DFT results

According to DFT-PBEsol, LuWAs3 in R-3c (at 4 GPa) has a density of states within about 0.2 eV of the Fermi level of 0.638 states/eV per atom.